Calculated properties

When I3 La3 Ru1 (P21/m) is calculated with r2SCAN+rVV10, the wavelength (dip in reflectance) is 700 nm and the reflectance (dip in reflectance) is 25 %.
We ran DFT-r2SCAN on Ca2PtAu (Amm2) and found that its wavelength (dip in reflectance) is 420 nm and its reflectance (dip in reflectance) is 45 %.
We ran DFT-r2SCAN on Mn1 V3 Zr2 (R-3m) and found that its wavelength (dip in reflectance) is 410 nm and its reflectance (dip in reflectance) is 52 %.
When Ir3 Ru1 Ti4 (Fmmm) is calculated with DFT-r2SCAN, the wavelength (dip in reflectance) is 640 nm and the reflectance (dip in reflectance) is 50 %.
When Ru5 Sb1 Sc6 (Immm) is calculated with DFT-r2SCAN, the wavelength (dip in reflectance) is 480 nm and the reflectance (dip in reflectance) is 42 %.
We ran DFT-r2SCAN on NbRh5Si (P4/mmm) and found that its wavelength (dip in reflectance) is 690 nm and its reflectance (dip in reflectance) is 52 %.
When La3 Rh2 (P-3m1) is calculated with DFT-r2SCAN, the wavelength (dip in reflectance) is 460 nm and the reflectance (dip in reflectance) is 48 %.
We ran DFT-r2SCAN on Ge1 P4 (P21/c) and found that its wavelength (dip in reflectance) is 450 nm and its reflectance (dip in reflectance) is 46 %.
When Al1 Hf1 Zn1 (P-6m2) is calculated with DFT-r2SCAN, the wavelength (dip in reflectance) is 460 nm and the reflectance (dip in reflectance) is 45 %.
We ran DFT-r2SCAN on In1 Rh6 Y5 (Immm) and found that its wavelength (dip in reflectance) is 450 nm and its reflectance (dip in reflectance) is 34 %.
We ran DFT-r2SCAN on Bi1 Ca5 Pd2 (I4/mcm) and found that its wavelength (dip in reflectance) is 420 nm and its reflectance (dip in reflectance) is 38 %.
We ran r2SCAN+rVV10 on P1 Te2 Ti2 (R-3m) and found that its wavelength (dip in reflectance) is 580 nm and its reflectance (dip in reflectance) is 45 %.